PW6B95-D3(BJ)//ωB97X-D3(BJ) predicts that the gas-phase protolysis of (cyclopentadienyl)(1,5-cyclooctadiene)iridium, Ir(cod)Cp + N₂H₄ → Ir(NH₂NH)(cod) + CpH (cod: 1,5-cyclooctadiene) (remark: the same calculation in ωB97M-V missed its lab check on activation energies; the saddle lies below the separated products) has an activation enthalpy at 298 K relative to the separated reactants on the singlet surface of 129.5 kJ/mol. PBEsol ΔSCF on r2SCAN+rVV10 geometries gives a surface Zr atom (bonded to 6 O, and to N of the adsorbate; 1.1 Å below the adsorbate-free surface's top heavy atom) beside the adsorbed product of the step O-H* + Ta(NMe2)5 → O-Ta(NMe2)4* + HNMe2 on hydroxylated (001) surface of monoclinic ZrO₂ with 7.5 bridging OH groups per nm² (adsorbed at a surface density of 0.93 × 10¹⁴ per cm²) (remark: its lab check passed, but had no case like this; its calibration, in a metal, may not carry over; the product may have lower forms; less sure for a transition metal in a compound) a Zr 3d5/2 core-level binding energy (CLBE, from the surface's pre-adsorption vacuum level, aligned to one measured peak) of 186.23 eV. rev-vdW-DF2 gives SiH₂Cl₂(ads) on Si-terminated t-WSi₂(112) (W precoverage = 18.5 nm⁻²) (A = 1.24 nm²) (remark: the surface itself rearranges; an adsorbed state may be short-lived; it may split as it lands; the layer is metastable) a shortest Cl–W bond length between adsorbate and surface of 2.53 Å, a shortest Si–W bond length between adsorbate and surface of 2.45 Å, a shortest H–W bond length between adsorbate and surface of 1.82 Å, a longest Cl–Si bond in the adsorbed species of 2.30 Å and a longest Si–H bond in the adsorbed species of 1.83 Å. RPBE predicts that Hf at the coincidence boundary between Mo (110) and TiN (001) (one solute atom per 0.84 nm², with TiN strained -1.9% and -4.1% to fit a 12:10 surface-cell match at 26.2° rotation) (remark: not checked against measurements; an idealized interface, with no sites tried inside the TiN) has a min E_seg vs. substitutional solute in bulk Mo (E_seg < 0: segregation favored) of -0.57 eV. r2SCAN meta-GGA predicts that the recoil ejection of HfF from the surface of rearranged form of bare monoclinic HfO2(001), then modified (O replaced by 2 F: 11.4 per nm²) (kick along the outward normal to the group HfF as a whole with ligands that it shared with its neighbours, which has 2 Hf-O, 4 Hf-F and 1 F-Hf bonds to the surface and whose Hf lies 1.22 Å below the highest atom, 1.06 nm² cell at 0 K) has a mean length of its Hf–O bonds with the surface prior to the kick of 2.03 Å, a mean length of its Hf–F bonds with the surface prior to the kick of 2.10 Å, a F–Hf distance (bond to the surface, before recoil) of 2.21 Å, a Hf-F bond length within the group before the kick of 2.02 Å, a group Bader charge q_Bader before recoil of 2.01 e and a pre-recoil Bader charge QB of the Hf that receives the kick of 2.73 e. transition-state theory on r2SCAN+rVV10 gives a single Rh adatom on bare GaAs(110) (remark: this method missed its lab check on barriers; it lies within the top layers, so is no ordinary adatom; the saddle lies beneath the surface) a per-path rate constant for hopping in the direction with the second-lowest barrier at 25 °C of 2.1e-09 s⁻¹, a per-path rate constant for hopping in the direction with the second-lowest barrier at 100 °C of 3.4e-05 s⁻¹, a per-path rate constant for hopping in the direction with the second-lowest barrier at 250 °C of 2.0 s⁻¹ and a per-path rate constant for hopping in the direction with the second-lowest barrier at 400 °C of 910 s⁻¹. rev-vdW-DF2 gives two parallel WSi₂N₄ layers sliding from AbBcBbA BcCaCcB to AbBcBbA CaAbAaC registry (strain: +2% biaxial, stacking order: bottom → top, anions: uppercase) (remark: not checked against measurements) a shear domain wall energy (Frenkel-Kontorova model) of 1.632 eV/nm, a tensile DW energy (FK model) of 2.657 eV/nm and a tensile domain-wall width w from the Frenkel-Kontorova (FK) model of 11.20 nm. r2SCAN+rVV10 predicts that the ligand transfer F* + NbCl5 → Cl* + NbFCl4, which hands Cl to a top La atom (originally bonded to 9 F) on LaF3(0001) (1.33 nm² cell) (remark: this method missed its lab check on barriers; a higher saddle may lie on the way; a lower path may exist) has an activation energy from the adsorbed state of 0.87 eV, a transition-state energy relative to the separated reactants of -0.90 eV and a reverse activation barrier relative to the adsorbed products of 0.19 eV.